Within rev-vdW-DF2, splitting of CH3NC(CH3)(O)NCH3* into co-products CH3NC(CH3)O* and CH3N* on the (10-11) face of ruthenium (remark: not checked against measurements) is found to have a reaction energy with each species adsorbed separately of -1.37 eV.
The etch step *Ti + *NH2 + HF(g) → *Ti-F + NH3(g) (HF turning NH2 into NH3; once the site has reacted with 2 HF) on bare (100) facet of TiN (1.16 nm² cell) was studied in rev-vdW-DF2//r2SCAN+rVV10 (remark: not checked against measurements; its electronic state is in doubt), where its reaction energy from the separated reactants to the adsorbed products, before desorption equals -1.94 eV and its product desorption energy equals 1.35 eV.